DFT results

Task: estimate the PBE result for cubic Ti₂BaSrO₆ (Fm-3m).
Answer: volume 12.6 Å³ per atom

Task: estimate the r2SCAN result for cubic BiTlCa (F-43m) (remark: doubtful).
Answer: density of states within about 0.2 eV of the Fermi level 0.408 states/eV per atom